PET-MAD-S 1.6 (machine-learned potential) gives cubic Y₆InGaC₂ in Fm3̄m, No. 225 (cell parameters taken from Y₆AlGaC₂) a Voigt–Reuss–Hill shear modulus of 64.94 GPa, an E_Hill of 157.4 GPa, a C11 of 185.6 GPa, a C12 of 43.94 GPa, a C44 of 61.28 GPa and a Poisson's ratio (Hill) of 0.212.